First-principles data

Compound; Symmetry; Case; Method; Remark; Result
missing O atom with N added, near the boundary of amorphous HfO2 on amorphous InGa3Zn2O8; -; 2.5 angstroms inside the InGa3Zn2O8 (amorphous) from interface 1; TASK; "one site in one model; includes a wider rearrangement of the stack; the same calculation in HSE06 missed its lab check"; "transition level above valence band of amorphous InGa3Zn2O8 (+1/0) 1.17 eV; transition level above valence band of amorphous InGa3Zn2O8 (0/-1) 1.33 eV"
gas-phase dissociative electron attachment e⁻ + Zr(vinyl)4 → Zr(vinyl)3⁻ (rearranged) + C2H3; -; -; B2GP-PLYP-D3(BJ)//ωB97X-D3(BJ); "not checked against measurements; a ground state's spin is unsure"; thermochemical threshold energy at 0 K 2.82 eV
6-atom Mo cluster on the Ti(0001) surface; -; adsorption only, no surface reaction; RPBE; "the same calculation in r2SCAN+rVV10 missed its lab check; rests on an intact structure that is metastable against reacting with the surface; the slab's magnetism may be an artefact"; energy of the heaped or upright form less the flat-lying form 0.49 eV
4H-SiC; -; (F_C + O_i) complex, 4H polytype, charge 0, spin 1/2, on the quasi-cubic site of C, about Cs symmetry, nucleus: Si with 1 F at 1.77 Å and 3 C at 1.84 to 1.85 Å, with the most spin, mean of 2 alike; PBEsol on HSE06 geometries; probably depends on the cell's size; net spin on the atom (in its Voronoi cell) 0.125 electrons
pristine Ru(0001); -; TaCl5 adsorbed, 1.01 nm² of surface per supercell; r2SCAN+rVV10; -; "change in the cell's dipole moment on adsorption (positive if its positive end points outward) -0.21 e Å; change in work function on adsorption 0.31 eV; zero-point correction to the adsorption energy 0.01 eV; harmonic entropy of adsorption (250 °C, 1 bar) -188 J/(mol K)"
orthorhombic Pca2₁ HfO2; -; (011) film, biaxial strain ε = -2%, uniform switching, oxygen passing through the cation planes via the Pbcm structure; r2SCAN+rVV10; not checked against measurements; "switching barrier 161.9 meV per formula unit; spontaneous polarization (half the charge switched along c) 66.5 μC/cm²; spontaneous polarization (normal to the film) 47.9 μC/cm²"
clean Ru(0001) compared with amorphous SiO2 with an OH density of 4.1 nm⁻²; -; "initial uptake of MoCl5 after the inhibitor butylphosphonic acid (100 Pa; a full layer wherever it stays), partial pressure of the precursor: 10 Pa"; transition-state theory on r2SCAN+rVV10 (no better than guessing on published processes); "this method missed its lab check on sticking probabilities; first steps on ideal surfaces, not a film's selectivity; one patch of a glass that a learned potential made; the limits are for a further step that takes 1 s or no time; the slab has a lower form; this approach missed its lab check on selectivity; uptake on SiO2 is rough"; "lower limit of log10 of the uptake rate on Ru(0001) over that on SiO2 (250 °C) -24.7; upper limit of log10 of the uptake rate on Ru(0001) over that on SiO2 (250 °C) 4.6"
the gas-phase reaction Zr(NMe2)(OMe)3 → Zr(OMe)3 + NMe2; -; -; ωB97M-V//PBE0-D3(BJ); not checked against measurements; "bond dissociation enthalpy at 298 K 351.2 kJ/mol; Gibbs energy of reaction at 298 K and 1 bar 296 kJ/mol; Gibbs energy of reaction at 500 K and 1 bar 256 kJ/mol; Gibbs energy of reaction at 700 K and 1 bar 217 kJ/mol"
reaction Al(iPr-amd)(CH3)* → Al(CH3)* + iPr-amd* on Al-terminated θ-CuAl2(001); -; iPr-amd: N,N'-diisopropylacetamidinate; rev-vdW-DF2; "this method missed its lab check; the saddle has no imaginary mode on a rigid slab"; activation barrier from the adsorbed reactant 0.97 eV
adsorbed Mo(OH)Cl4 + adsorbed H → adsorbed MoCl4 + adsorbed H2O on Si-terminated tetragonal MoSi2(112); -; -; optB88-vdW//rev-vdW-DF2; this method puts whole depositions too far uphill; reaction energy (each species adsorbed separately) 1.20 eV
amorphous SiO2 on amorphous InGaZnO4; -; "In atom (bonded to 5 O at 1.98 to 2.24 Å; 0.2 Å into the amorphous SiO2 from the interface) in a stack"; HSE; one small model of the interface; intrinsic-atomic-orbital (IAO) charge of In (ground state) 1.30 e
reduced-density amorphous InGaZnO4 (ρ = 4.75 g cm⁻³); -; "Zn atom (bonded to 4 O; 2.45 Å from the defect) at an O vacancy holding one H (charge -1; as H on metal; the missing O was bonded to 2 In and 1 Zn; nearest metals In at 2.1 Å, In at 2.1 Å, Zn at 2.2 Å, Zn at 2.7 Å and Zn at 3.6 Å)"; HSE06 on r2SCAN geometries; "such values missed their lab check; a learned potential made the glass; metals trap two of the electrons, and in HSE06 such forms are almost never as stable as charge +1"; quadrupole coupling C_Q of ⁶⁷Zn 30.4 MHz
isolated B⁰–Fe⁰ atom pair; -; pair energy minus the sum of the isolated-atom energies, lowest state found; scalar-relativistic MP2; "not checked against measurements; far from CCSD(T), as second order isn't enough"; "interaction energy (1 Å apart) 12.63 eV; interaction energy (1.1 Å apart) 5.871 eV; interaction energy (1.3 Å apart) -1.998 eV; interaction energy (1.4 Å apart) -3.938 eV"
the reaction Hf(N(CH3)2)2(NH3)* → Hf(N(CH3)2)2(NH2)* + H* on Hf/N-terminated HfN(100); -; -; RPBE//rev-vdW-DF2; "the program warned about an electronic state; the barrier may be too low, as DFT didn't follow the whole path"; activation barrier from the adsorbed reactant 0.56 eV
zinc-blende GaAs; F-43m; (B_Ga + H_i) complex, ground-state configuration in each charge state; HSE; -; "relaxation volume (charge +1, Fermi level at the valence band top) -9.4 Å³; relaxation volume (charge +1, Fermi level at the conduction band bottom) 9.5 Å³; slope of the formation energy with tensile biaxial strain in the (001) plane (charge +1, Fermi level at the valence band top, minimum over orientations) 26 meV/%; slope of the formation energy with tensile biaxial strain in the (001) plane (charge +1, Fermi level at the valence band top, maximum over orientations) 60 meV/%; slope of the formation energy with tensile strain under uniaxial stress along [110] (charge +1, Fermi level at the valence band top, minimum over orientations) -12 meV/%; slope of the formation energy with tensile strain under uniaxial stress along [110] (charge +1, Fermi level at the valence band top, maximum over orientations) 40 meV/%"
wurtzite-type Ga0.75Sc0.25N with gadolinium substituted on 8.33% of the cation sites; -; fully relaxed, single Ga32Sc12Gd4N48 SQS, single domain; HSE; the same calculation in r2SCAN+rVV10 missed its lab check; "piezoelectric constant d33 12.9 pm/V; piezoelectric constant d31 -5.0 pm/V; piezoelectric constant d15 -3.5 pm/V; piezoelectric constant d33,f of a clamped film (along c) 7.82 pm/V"
isolated S⁰–Cl⁰ atom pair; -; pair energy minus the sum of the isolated-atom energies, lowest state found; scalar-relativistic CCSD(T); not checked against measurements; "interaction energy (0.15 Å apart) 9748.9 eV; interaction energy (0.2 Å apart) 5607.7 eV; interaction energy (0.25 Å apart) 3534.1 eV; interaction energy (0.3 Å apart) 2415.3 eV; interaction energy (0.35 Å apart) 1753.6 eV; interaction energy (0.4 Å apart) 1248.3 eV"
monoclinic ZrO2; P21/c; Fe on Zr's site, charge +2, spin 3, about C1 symmetry, nucleus: O with 1 Fe at 1.85 Å and 2 Zr at 2.11 Å, 1.85 Å from the atom with the most spin; HSE; -; "principal ¹⁷O hyperfine value (smallest in size) -2.65 MHz; principal ¹⁷O hyperfine value (middle in size) 3.90 MHz; principal ¹⁷O hyperfine value (largest in size) -8.00 MHz; core-polarization part of the isotropic ¹⁷O hyperfine coupling -0.20 MHz"
single Au atom on freestanding 1H-MoTe2 monolayer with one Te vacancy in the top Te layer; -; binding site reached from above, in-plane periodic sheet, 62 atoms per cell excluding the adatom; HSE06+rVV10 on r2SCAN+rVV10 geometries; -; "highest filled level relative to the vacuum (on the atom's side) -5.01 eV; lowest empty level relative to the vacuum (on the atom's side) -4.14 eV"
the gas-phase abstraction Ga(C2H5)3 + H → Ga(C2H4)(C2H5)2 + H2; -; -; ωB97M-V//ωB97X-D3(BJ); -; "reaction enthalpy at 298 K -59.0 kJ/mol; Gibbs energy of reaction at 100 °C and 1 bar -64.7 kJ/mol; Gibbs energy of reaction at 200 °C and 1 bar -67.0 kJ/mol; Gibbs energy of reaction at 300 °C and 1 bar -69.6 kJ/mol; Gibbs energy of reaction at 400 °C and 1 bar -72.3 kJ/mol"
NiSi; Pnma; Li migration by the vacancy mechanism, on Si's site, paired with a vacancy of Si, axes b < a < c; optB86b-vdW on r2SCAN geometries; "not checked against measurements; activation energies built on it missed their lab check"; "migration barrier (along [010]) 1.12 eV; upper bound on the migration barrier (in all three dimensions) 1.52 eV; top of the highest hop in which the guest moves (above the lowest guest-vacancy pair) 0.39 eV"
Ti in place of one Mo atom in the top plane of the Mo(110) surface; -; -; RPBE on rescaled rev-vdW-DF2 geometries; the same calculation in rev-vdW-DF2 missed its lab check on pure metals; "substitution energy (Ti taken from solid Ti, Mo returned to solid Mo) -0.91 eV; segregation energy (from the like site 4.4 Å deep, negative if this site is favored) -0.06 eV"
α-PbO2-type TiO2 supercell (8 formula units) containing 6 Hf on the Ti sublattice; -; one quasi-random cell, stress-free, space group Pc; r2SCAN+rVV10; "not checked against measurements; the α-PbO2-type cell's phonons weren't tested"; "shortest lattice constant 4.829 Å; middle lattice constant 5.108 Å; longest lattice constant 5.659 Å; volume per formula unit 34.89 Å³; largest displacement from an ideal site 0.19 Å"
polar Pca2₁ HfO2 containing Sm on 6.25% of cation sites together with compensating O-site vacancies on 1.56% of O sites; -; fully relaxed, one Hf30Sm2O63 SQS, uniform shift-across (SA) switching path through Pbcm, O passing through the cation planes; r2SCAN+rVV10; "this method missed its lab check; real films switch at far lower fields"; "intrinsic coercive field from the path's steepest slope (forward) 18.2 MV/cm; intrinsic coercive field from the path's steepest slope (backward) 17.9 MV/cm"
(Mg, Si) co-doped layered hexagonal AlN with 16.7% Mg and 16.7% Si on the cation sites, layers held flat; -; fully relaxed Al32Mg8Si8N48 supercell, one special quasi-random structure; r2SCAN+rVV10; -; "effective coordination number of Al 4.6; mean bond length of Al 1.943 Å; effective coordination number of Mg 4.8; mean bond length of Mg 2.058 Å; effective coordination number of Si 4.3; mean bond length of Si 1.826 Å"
NH2/NH-terminated amorphous Si3N4 (4.3 NH2/nm², 4.3 NH/nm²); -; "reaction N-H* + Ru(tmm)(CO)3 → N-Ru(CO)3(tmm·H)* (Ru(tmm)(CO)3 = tricarbonyl(trimethylenemethane)ruthenium) at a full inhibitor layer of CF3COOH (bound by CF3COOH + NH2* → C2O2F3* + NH3; 3.4 per nm²), less one molecule per cell,, A = 1.16 nm², P = 10 Pa"; transition-state theory on HSE06-D3(BJ)//r2SCAN+rVV10; "not checked against measurements; from a constrained structure, not a true saddle; its edge-sharing tetrahedra may be unusually reactive; one patch of a glass that a learned potential made; the product can fall back, so it assumes a further step that takes 1 s; the slab has a lower form; the true top may be higher; with estimated vibrations"; "log10 of the net rate per site in s⁻¹, ignoring competing reactions (150 °C) -15.5; log10 of the net rate per site in s⁻¹, ignoring competing reactions (250 °C) -15.1; log10 of the net rate per site in s⁻¹, ignoring competing reactions (350 °C) -14.9"
electron-impact fragmentation of YHCl2 gas into the cation YCl2⁺ and the atomic anion H⁻; -; -; r2SCAN-D4//ωB97X-D3(BJ); not checked against measurements; thermochemical threshold energy at 0 K 8.77 eV
gas-phase electron-impact dissociative ionization TeH(SiH3) + e⁻ → H⁺ + Te(SiH3) + 2e⁻; -; -; CCSD(T)//ωB97X-D3(BJ); not checked against measurements; thermochemical threshold energy at 0 K 16.32 eV
alpha-quartz SiO2; P3221; point defect Cu_i, M_tot = 0 μ_B at q = +1, M_tot = 1 μ_B at q = 0; HSE; "one charge is never the lowest (negative U); such values missed their lab check"; relaxation energy (charge +1, from the geometry of charge 0) 2.89 eV
Ca-substituted perovskite SrZrO3 (2 Ca on Sr sites per 8 formula units); -; single quasirandom supercell, fully relaxed at zero pressure, P21/m phase, pseudocubic lattice parameters a ≤ b ≤ c; GGA-PBEsol; not checked against measurements; "lattice constant a 4.059 Å; lattice constant b 4.064 Å; lattice constant c 4.077 Å; volume per formula unit 67.24 Å³; mean bond angle at the anions that join octahedra 152.2 degrees; largest deviation of a cell angle from 90° 0.9 degrees"
Si dangling bond (backed by three Si) near the interface of HfO2/SiO2 on Si(001) (model 2); -; 0.6 Å into the Si from interface 1, the upper (001) face of Si against SiO2, total charge 0, reaction: Si• + H2 → Si-H + H; r²SCAN; "one path at one site in one model; the same calculation in HSE06 missed its lab check"; forward barrier 1.17 eV
RuAl; Pm-3m; step along [011] on the Al-terminated (100) surface, unreconstructed, one layer high, from the vicinal (2 -1 1) surface with terraces 4.2 Å wide, third lowest-energy edge termination in PBEsol at midway chemical potentials, whose least coordinated atom is Ru with 8 neighbours, with 1 fewer Al atom per period than the crystal and its terraces would have; RPBE on rescaled PBEsol geometries; the same calculation in r2SCAN+rVV10 missed its lab check; "step formation energy per period (chemical potentials midway between the pure elements' limits) 1986 meV; step formation energy per length (chemical potentials midway between the pure elements' limits) 464.9 meV/Å; step formation energy per period (Ru-rich, at pure Ru's chemical potential) 1356 meV; step formation energy per period (Al-rich, at pure Al's chemical potential) 2615 meV"